DFT results

When FeMo₄B₃ in I4/mcm is calculated with r2SCAN meta-GGA, the net magnetic moment is 0.00 μB/atom. We ran r2SCAN meta-GGA on PdKF₆ in R3̄m and found that its calculated whole band gap of the insulating spin is 2.92 eV. We ran r2SCAN meta-GGA on Sn₄Mg₃ScBa₂ in P4̄m2 and found that its states at Fermi level with spin-orbit coupling is 0.29 per eV per atom. We ran r2SCAN meta-GGA on Zn₉Fe₃Zr in C2/m and found that its net magnetic moment is 0.19 μB/atom. When SeI₂Cl₆ in C2/c is calculated with r2SCAN+rVV10, the energy above hull is 63 meV/atom, the cohesive energy is 1.84 eV/atom, the density is 3.18 g/cm³ and the formation energy with spin-orbit coupling is -0.344 eV/atom. When Mn6O7F5 in C2 is calculated with r2SCAN+U, the net magnetic moment is 0.00 μB/atom. When Sc2ZrIr9 in P4/mmm is calculated with r2SCAN meta-GGA, the reflectance (450 nm) is 46 %, the reflectance (550 nm) is 61 %, the reflectance (633 nm) is 63 % and the reflectance (650 nm) is 63 %. When recoil-free γ-ray resonance absorption by ruthenium-99 in RuCuSrO₆ in C2 is calculated with r2SCAN meta-GGA, the isomer shift against Ru metal (Ru) is 0.53 mm/s, the quadrupole coupling (Ru) is -0.25 mm/s, the field gradient Vzz (Ru) is -3.28 ×10²¹ V/m² and the field gradient's asymmetry (Ru) is 0.58. When C7H9N in Fdd2 is calculated with r2SCAN+rVV10, the energy above hull is 123 meV/atom, the cohesive energy is 4.77 eV/atom and the density is 1.17 g/cm³. We ran r2SCAN+rVV10 on SrLaAgSe3 in Pnma and found that its formation energy is -1.78 eV/atom. We ran r2SCAN+U on AgCr2O6 in P-1 and found that its elastic constant (C11) is 70.0 GPa, its elastic constant (C12) is 15.9 GPa, its elastic constant (C13) is 14.1 GPa, its elastic constant (C22) is 35.9 GPa, its elastic constant (C23) is 12.0 GPa and its elastic constant (C33) is 36.8 GPa. When Ir₄ZrY₃ in P4/mmm is calculated with r2SCAN meta-GGA, the states at the Fermi level is 0.41 per eV per atom. When Pd₄TiMg₃ in P4/mmm is calculated with r2SCAN meta-GGA, the plasma frequency is 4.85 eV, the rms Fermi velocity is 4.83 ×10⁵ m/s, the resistivity times mean free path is 11.1 ×10⁻¹⁶ Ω m², the lowest plasma frequency is 4.79 eV, the highest plasma frequency is 4.89 eV and the resistivity times mean free path along best axis is 11.0 ×10⁻¹⁶ Ω m². When In₃AgPt₄Ba₂ in P4̄m2 is calculated with r2SCAN meta-GGA, the electrons per atom (filled shells, In 5s) is 1.4, the band centre from the Fermi level (filled shells, In 5s) is -5.77 eV, the electrons per atom (filled shells, In 5p) is 2.2 and the band centre from the Fermi level (filled shells, In 5p) is -3.03 eV. We ran r2SCAN+rVV10 on Ra3Ti2S7 in I4/mmm and found that its calculated least direct gap is 0.34 eV and its calculated band gap with spin-orbit coupling is 0.15 eV. We ran r2SCAN+rVV10 on ZrMnRb₂S₄ in Fddd and found that its mean Bader charge (Rb) is 0.84 e, its mean Bader charge (Mn) is 1.14 e, its mean Bader charge (Zr) is 1.98 e and its mean Bader charge (S) is -1.20 e.